Task: estimate the LAK on r2SCAN geometries result for an O atom (bonded to 2 In and 1 Ga; 4.00 Å from the defect) at an O vacancy (charge 0; the missing O was bonded to 1 In and 2 Ga; nearest metals Ga at 1.5 Å, In at 1.9 Å, Ga at 2.7 Å, Zn at 3.2 Å and Zn at 3.3 Å) in reduced-density amorphous InGaZnO4 (ρ = 4.75 g cm⁻³) (remark: such values missed their lab check; a learned potential made the glass).
Answer: ¹⁷O NMR quadrupolar coupling parameter C_Q 4.04 MHz

Q: What does r2SCAN+rVV10 give for a single copper adatom on W(110) whose surface layer is a quarter Mg (remark: this method missed its lab check on metal adatoms; the added element's arrangement is assumed)?
A: The energy change on adsorbing an isolated atom on the surface (negative if bound) is -4.098 eV.

Q: What does ωB97M-V/SMD//B3LYP-D4 give for the second transition state in the aqueous cleavage of the Si-O bond of Si(CH3)(OH)2-OSiH3 (a cluster model of a low-k organosilicate) by H2PO4⁻ (3 further explicit waters, etchant at 1 mol/L, associative path; at this point: Si-O breaks and H transfer)?
A: The Si–O(leaving group) Wiberg bond index is 0.36, the partial charge on the central Si from IAO population analysis is 1.77 e and the leaving O atom charge (IAO) is -0.93 e.

Q: What does r2SCAN+rVV10//rev-vdW-DF2 give for the reaction Mo(N(CH3)2)2* + H* → Mo(N(CH3)2)* + HN(CH3)2* on Si-terminated hexagonal MoSi2(10-11) (remark: this method puts whole depositions too far uphill)?
A: The reaction energy relative to isolated adsorbed species, without coadsorbate interactions is -0.06 eV.

Q: What does PBEsol ΔSCF on r2SCAN+rVV10 geometries give for a Zr atom (in C6H18N3Zr; bonded to 3 N, and to 3 O of the surface) of reacted ZrCp(NMe2)3 (split into C6H18N3Zr (on Al and O) and C5H5 (on Al)) on clean α-Al2O3(0001) slab (0.73 nm⁻² coverage) (remark: its lab check passed, but had no case like this; its calibration, in a metal, may not carry over; other products may be lower; less sure, as electrons probably drifted into a level that the hole pulls down; less sure for a transition metal in a compound)?
A: The binding energy E_b of the zirconium 3d5/2 level with respect to the vacuum level of the surface without adsorbates (calibrated to one measured line) is 186.52 eV.

Task: estimate the r2SCAN result for an In atom (bonded to 4 O; 3.77 Å from the defect) at interstitial H (charge +1; as a hydroxyl; nearest metals In at 2.5 Å, In at 2.7 Å, In at 2.7 Å, Zn at 2.8 Å and Zn at 3.0 Å) in a-In–Ga–Zn–O with cation ratio In:Ga:Zn = 5:1:6 (remark: not checked against measurements; a learned potential made the glass; without the cell's charged background, about 0.2 eV higher per unit of positive charge; with the core hole its sign may differ).
Answer: initial-state In 1s core-level binding energy shift relative to the In average in the defect-free film -0.08 eV and initial-state chemical shift of the In 1s XPS binding energy from the same atom's defect-free value -0.11 eV

Q: What does B2GP-PLYP-D3(BJ)//ωB97X-D3(BJ) give for the gas-phase dissociative ionization e⁻ + GaCl2(NEtMe) → GaCl(NEtMe) + Cl⁺ + 2 e⁻ (remark: not checked against measurements)?
A: The thermodynamic threshold energy at 0 K is 17.21 eV.

Q: What does rev-vdW-DF2//r2SCAN+rVV10 give for the reaction AsH3(g) → AsH2* + H* (dissociative adsorption) at neighbouring atoms of two dimers in one row (bare Si and bare Si) on otherwise H-covered Si(001)-2×1 (2.36 nm² cell) (remark: not checked against measurements)?
A: The adsorption energy before reaction (negative if bound) is -0.76 eV and the E(product) − E(separated reactants) is -2.69 eV.

Q: What does r2SCAN+rVV10 give for wz-GaN with a cation-site Nd concentration of 33.3% (fully relaxed, single Ga32Nd16N48 SQS)?
A: The average effective coordination number of Ga is 3.9, the mean bond distance of Ga to its bonded neighbours is 1.978 Å, the average effective coordination number of Nd is 4.0, the mean bond distance of Nd to its bonded neighbours is 2.322 Å, the average effective coordination number of N is 3.3 and the mean bond distance of N to its bonded neighbours is 2.023 Å.

Task: estimate the HSE06-D3//r2SCAN+rVV10 result for HCl/α-cristobalite SiO2(101) with 4.9 NH2 nm⁻² (non-dissociative adsorption, θ = 0.61 nm⁻²) (remark: not checked against measurements; the surface is metastable, as it has a lower form; at best metastable, as a reacted form is lower in r2SCAN+rVV10).
Answer: adsorption energy E_ads (negative = exothermic) -0.44 eV

Task: estimate the optB88-vdW//rev-vdW-DF2 result for TiCl3 adspecies on the Si termination of C54 TiSi2(111) (remark: the same calculation in rev-vdW-DF2 missed its lab check on binding energies).
Answer: harmonic-oscillator adsorption free energy at 10 Pa, 200 °C -0.67 eV, harmonic-oscillator adsorption free energy at 10 Pa, 300 °C -0.41 eV and harmonic-oscillator adsorption free energy at 10 Pa, 400 °C -0.15 eV

Task: estimate the PBE0-D3(BJ) result for gaseous [Y(SMe)3]2.
Answer: d_min(Y-S), central atom to ligand 2.534 Å, largest Y-S separation between central Y and a ligand S 2.769 Å, IAO atomic charge at the Y centre 0.94 e, Q_Bader of the central Y 1.97 e and spacing between the two central atoms 3.187 Å